amorphous-phase ZrSiO4, reaction Si-O + NH3 → Si-NH2 + H-O of one molecule with one Si-O bond, at one 1.67 Å bond chosen for a low-energy saddle point, where the Si under attack has 4 O neighbours and the leaving O has 1 Si and 2 Zr, its other bonds lying at 98° and 105° to this one | r2SCAN on r2SCAN+rVV10 geometries (remark: not checked against measurements; a learned potential made the glass; other bonds change too; the search is unsure in glasses with a metal) | energy of the molecule beside the bond before it reacts (relative to the free gas and the empty glass): -0.80 eV
organosilicate glass (SiCOH) with CH3/Si = 1 (Si22C22O33H66 model), reaction Si-CH3 + H2S → Si-SH + CH4 of one molecule with one Si-CH3 bond, attack at the Si of one SiO3C1 unit, 1.84 Å bond picked for low saddle-point energy, leaving C attached to 3 H and 1 Si at 111°, 111° and 112° to this bond | PBE0-D3(BJ) on r2SCAN+rVV10 geometries (remark: not checked against measurements; the glass is a bond-switching model) | energy of the molecule beside the bond before it reacts (relative to the free gas and the empty glass): -0.46 eV